DFT (r2SCAN) run on ZrAl₃ (Pmmn, No. 59) finished: unscreened Drude ħω_p = 2.80 eV, minimum unscreened plasma energy over polarizations = 2.49 eV, lowest plasmon energy ħω_pl = 16.42 eV, absorptance averaged over the solar spectrum in the opaque limit = 45 %, T_lum (film thickness 10 nm) = 17 %, hyperbolic bandwidth = 0.00 eV
r²SCAN shifted to the HSE06 gap run on Ba₃SnO₄ (Pmn2₁, No. 31) finished: long-wavelength limit of the optical refractive index n∞ = 2.11, ε_inf = 4.46, RI at 589 nm = 2.21, long-wavelength birefringence = 0.109, birefringence at a wavelength of 589 nm = 0.136, Abbe value = 14